## sphalerite (ZnS), Ge_S center
DD-RSH-CAM results
remark: this charge state isn't settled
distance from the Ge atom to its nearest neighbour, S (charge +4): 2.39 Å
displacement of the Ge atom from the lattice site (charge +4): 1.86 Å
distance from the Ge atom to its nearest neighbour, Zn (charge +1): 2.61 Å
displacement of the Ge atom from the lattice site (charge +1): 0.02 Å
distance from the Ge atom to its nearest neighbour, Zn (charge 0): 2.39 Å
displacement of the Ge atom from the lattice site (charge 0): 0.09 Å